rev-vdW-DF2 with HSE06 band edges predicts that substitutional Li on the Bi site in rhombohedral Bi2Se3 (Δμ_i = 0 for all elements, relative to the elemental phases) (remark: not checked against measurements) has an E_form (E_F at midgap) of -0.50 eV and a defect charge state q (E_F at midgap) of -2 e. rev-vdW-DF2 with HSE06 band edges gives a W interstitial in normal spinel MgAl2O4 (Δμ_i = 0 for all elements, relative to the elemental phases) (remark: a lower state may be missing; an unsure finite-size correction; not checked against measurements) an E_form (E_F at midgap) of 8.30 eV and a defect charge state q (E_F at midgap) of 3 e. rev-vdW-DF2 with HSE06 band edges gives a Pt interstitial in bixbyite La2O3 (Δμ_i = 0 for all elements, relative to the elemental phases) (remark: a lower state may be missing; not checked against measurements) an E_form (E_F at midgap) of 2.49 eV and a defect charge state q (E_F at midgap) of 0.00 e. rev-vdW-DF2 with HSE06 band edges predicts that substitutional Cd on the Y site in YAl3N4 in Cm (chemically ordered alloy, elemental reservoirs (Δμ_i = 0 for all species)) (remark: not checked against measurements) has an E_form (E_F at midgap) of 3.67 eV and a defect charge state q (E_F at midgap) of -1 e. rev-vdW-DF2 with HSE06 band edges gives substitutional Sn on the P site in InAlP2 in P-4m2 (Δμ_i = 0 for all elements, relative to the elemental phases) (remark: not checked against measurements) an E_form (E_F at midgap) of 2.23 eV and a defect charge state q (E_F at midgap) of -1 e. HSE06 hybrid DFT gives substitutional Li on the Sb site in BiSbTe3 in P2/m (chemically ordered alloy, elemental reservoirs (Δμ_i = 0 for all species)) (remark: an unsure finite-size correction; not checked against measurements) an E_form (E_F at midgap) of -1.44 eV, a defect charge state q (E_F at midgap) of -2 e and an E_f(q = -2, E_F = E_VBM) of -0.80 eV. rev-vdW-DF2 with HSE06 band edges predicts that Pb on Ta's site in Ta3N5 in Cmcm (on the 8f site with 6 N neighbours at a mean 2.09 Å, with the pure elements as reservoirs) (remark: not checked against measurements) has an E_form (E_F at midgap) of 7.49 eV and a defect charge state q (E_F at midgap) of -1 e. r2SCAN+rVV10 with HSE06 band edges predicts that substitutional Er on the Mg site in MgZnSe2 in P-4m2 (chemically ordered alloy, elemental reservoirs (Δμ_i = 0 for all species)) (remark: the guest's 4f shell is frozen; not checked against measurements) has an E_form (E_F at midgap) of -0.86 eV and a defect charge state q (E_F at midgap) of 1 e. HSE06 hybrid DFT gives an Ag interstitial in InAl3P4 in P-43m (chemically ordered alloy, elemental reservoirs (Δμ_i = 0 for all species)) (remark: a lower state may be missing; not checked against measurements) an E_form (E_F at midgap) of 1.77 eV, a defect charge state q (E_F at midgap) of 1 e and an E_f(q = +1, E_F = E_VBM) of 0.57 eV. r2SCAN with HSE06 band edges gives substitutional vanadium on the Al site in InAl7N8 in Cm (ordered alloy, Wyckoff 4b, NN: 4 N, d_avg = 1.90 Å, Δμ_i = 0 vs. pure elements) (remark: not checked against measurements) an E_form (E_F at midgap) of 1.66 eV and a defect charge state q (E_F at midgap) of 1 e. rev-vdW-DF2 with HSE06 band edges gives substitutional Ta on the Ga site in luzonite-type Ga3AlAs4 (chemically ordered alloy, elemental reservoirs (Δμ_i = 0 for all species)) (remark: not checked against measurements) an E_form (E_F at midgap) of 2.67 eV and a defect charge state q (E_F at midgap) of 1 e. r2SCAN+rVV10 with HSE06 band edges gives substitutional Er on the Al site in Al2SbAs in P-4m2 (chemically ordered alloy, elemental reservoirs (Δμ_i = 0 for all species)) (remark: the guest's 4f shell is frozen; not checked against measurements) an E_form (E_F at midgap) of -0.39 eV and a defect charge state q (E_F at midgap) of 0.00 e. HSE06 hybrid DFT predicts that a Co interstitial in hexagonal MoTe2 (Δμ_i = 0 for all elements, relative to the elemental phases) (remark: a lower state may be missing; a hybrid suits this metal reservoir poorly; not checked against measurements) has an E_form (E_F at midgap) of 1.24 eV, a defect charge state q (E_F at midgap) of 0.00 e, an E_f(q = +1, E_F = E_VBM) of 0.89 eV, an E_f(q = 0, E_F = E_VBM) of 1.24 eV and an E_f(q = -1, E_F = E_VBM) of 2.31 eV. rev-vdW-DF2 with HSE06 band edges gives Y on In's site in InAl3As4 in P-43m (an ordered alloy, with the pure elements as reservoirs) (remark: not checked against measurements) an E_form (E_F at midgap) of -0.69 eV and a defect charge state q (E_F at midgap) of 0.00 e. HSE06 hybrid DFT predicts that substitutional Sc on the Al site in Al4Sb3As in P-43m (chemically ordered alloy, elemental reservoirs (Δμ_i = 0 for all species)) (remark: a hybrid suits this metal reservoir poorly; not checked against measurements) has an E_form (E_F at midgap) of -0.38 eV, a defect charge state q (E_F at midgap) of 0.00 e and an E_f(q = 0, E_F = E_VBM) of -0.38 eV. rev-vdW-DF2 with HSE06 band edges gives substitutional Pb on the Ti site in tetragonal BaTiO3 in P4mm (Δμ_i = 0 for all elements, relative to the elemental phases) (remark: the perfect host is probably unstable at 0 K; not checked against measurements) an E_form (E_F at midgap) of 7.73 eV and a defect charge state q (E_F at midgap) of 0.00 e. HSE06 hybrid DFT predicts that C on O's site in Aurivillius-phase SrBi2Ta2O9 in Cmc21 (on the 8b site with 1 Ta neighbours at a mean 1.89 Å, with the pure elements as reservoirs) (remark: an unsure finite-size correction; a lower state may be missing; not checked against measurements) has an E_form (E_F at midgap) of -1.06 eV, a defect charge state q (E_F at midgap) of 6 e and an E_f(q = +6, E_F = E_VBM) of -12.33 eV. r2SCAN with HSE06 band edges predicts that substitutional Pb on the Si site in zircon-type HfSiO4 (Δμ_i = 0 for all elements, relative to the elemental phases) (remark: not converged with the cell's size; not checked against measurements) has an E_form (E_F at midgap) of 9.56 eV and a defect charge state q (E_F at midgap) of 0.00 e. rev-vdW-DF2 with HSE06 band edges predicts that substitutional Pt on the Ge site in quartz-type GeO2 (Δμ_i = 0 for all elements, relative to the elemental phases) (remark: not checked against measurements) has an E_form (E_F at midgap) of 6.51 eV and a defect charge state q (E_F at midgap) of 0.00 e. rev-vdW-DF2 with HSE06 band edges predicts that substitutional Ag on the Cd site in CdTe (Δμ_i = 0 for all elements, relative to the elemental phases) (remark: not checked against measurements) has an E_form (E_F at midgap) of 1.05 eV and a defect charge state q (E_F at midgap) of -1 e. rev-vdW-DF2 with HSE06 band edges gives substitutional P on the Se site in antimonselite (Sb2Se3) (Wyckoff 4c, CN = 3 (Sb), d_avg = 2.87 Å, μ_i = μ_i(elemental phase)) (remark: not checked against measurements) an E_form (E_F at midgap) of 1.08 eV and a defect charge state q (E_F at midgap) of -1 e. rev-vdW-DF2 with HSE06 band edges predicts that a Ni interstitial in CuAu-ordered GaAlAs2 (chemically ordered alloy, elemental reservoirs (Δμ_i = 0 for all species)) (remark: a lower state may be missing; not checked against measurements) has an E_form (E_F at midgap) of 1.37 eV and a defect charge state q (E_F at midgap) of 0.00 e. rev-vdW-DF2 with HSE06 band edges gives Sc on Ti's site in tetragonal PbTiO3 in P4mm (with the pure elements as reservoirs) (remark: not checked against measurements) an E_form (E_F at midgap) of -0.17 eV and a defect charge state q (E_F at midgap) of -1 e. r2SCAN with HSE06 band edges gives substitutional Cd on the Ga site in GaAl3P4 in P-43m (chemically ordered alloy, elemental reservoirs (Δμ_i = 0 for all species)) (remark: not checked against measurements) an E_form (E_F at midgap) of 1.22 eV and a defect charge state q (E_F at midgap) of -1 e. HSE06 hybrid DFT gives substitutional Zr on the Ga site in GaAlSb2 in P-4m2 (chemically ordered alloy, elemental reservoirs (Δμ_i = 0 for all species)) (remark: a hybrid suits this metal reservoir poorly; not checked against measurements) an E_form (E_F at midgap) of 1.24 eV, a defect charge state q (E_F at midgap) of 1 e, an E_f(q = +1, E_F = E_VBM) of 0.69 eV and an E_f(q = 0, E_F = E_VBM) of 1.27 eV. rev-vdW-DF2 with HSE06 band edges gives interstitial C in ferroelectric LiTaO3 in R3c (with the pure elements as reservoirs) (remark: a lower state may be missing; not checked against measurements) an E_form (E_F at midgap) of 0.78 eV. r2SCAN+rVV10 with HSE06 band edges gives a Ni interstitial in gamma-InSe in R3m (Δμ_i = 0 for all elements, relative to the elemental phases) (remark: a lower state may be missing; not checked against measurements) an E_form (E_F at midgap) of 1.15 eV and a defect charge state q (E_F at midgap) of 0.00 e. HSE06 hybrid DFT predicts that Te on P's site in zinc-blende AlP in F-43m (with the pure elements as reservoirs) (remark: not checked against measurements) has an E_form (E_F at midgap) of 0.52 eV, a defect charge state q (E_F at midgap) of 1 e and an E_f(q = +1, E_F = E_VBM) of -0.62 eV. HSE06 hybrid DFT gives substitutional Er on the Ga site in GaP (Δμ_i = 0 for all elements, relative to the elemental phases) (remark: the guest's 4f shell is frozen; not checked against measurements) an E_form (E_F at midgap) of -0.09 eV, a defect charge state q (E_F at midgap) of 0.00 e and an E_f(q = 0, E_F = E_VBM) of -0.09 eV. rev-vdW-DF2 with HSE06 band edges gives substitutional Ni on the Ge site in Ge4SeS3 in P-1 (ordered alloy, site 2i, nearest neighbors S ×3, mean distance 2.44 Å, μ set to pure-element values) (remark: not checked against measurements) an E_form (E_F at midgap) of 0.77 eV and a defect charge state q (E_F at midgap) of -1 e. rev-vdW-DF2 with HSE06 band edges gives substitutional As on the Al site in Ga3AlP4 in P-43m (chemically ordered alloy, elemental reservoirs (Δμ_i = 0 for all species)) (remark: not checked against measurements) an E_form (E_F at midgap) of 3.02 eV and a defect charge state q (E_F at midgap) of 1 e. r2SCAN+rVV10 with HSE06 band edges gives a Ni interstitial in alpha-As2Te3 in C2/m (Δμ_i = 0 for all elements, relative to the elemental phases) (remark: a lower state may be missing; not checked against measurements) an E_form (E_F at midgap) of 0.18 eV and a defect charge state q (E_F at midgap) of 0.00 e.